First-principles data

NF3 adsorbed on fluorinated rutile SnO2(110) with 4.7 terminal and 4.7 bridging F per nm², coverage 0.78 per nm², intact; r²SCAN+rVV10; minimum nonbonded F(ads)···Sn(surf) distance 3.54 Å; largest change in fluorine-nitrogen bond length on adsorption 0.007 Å